1. Al2 Fe3 Ti1 (P4/mmm): DFT (PBEsol) polycrystalline transverse sound velocity 4.125 km s⁻¹, elastic-constant Debye temperature TD 599.3 K
2. Ga1 In1 Lu2 O6 (C2/m): MACE-MPA-0 (machine-learned potential) polycrystalline transverse sound velocity 2.764 km s⁻¹, elastic-constant Debye temperature TD 408.5 K
3. C2 Mg1 N4 Zn1 (I2₁2₁2₁): PET-OMat-S (machine-learned potential) polycrystalline transverse sound velocity 2.725 km s⁻¹, elastic-constant Debye temperature TD 379.6 K
4. Fe9AlGa2 (Immm): PET-OMat-S (machine-learned potential) polycrystalline transverse sound velocity 2.314 km s⁻¹, elastic-constant Debye temperature TD 339.2 K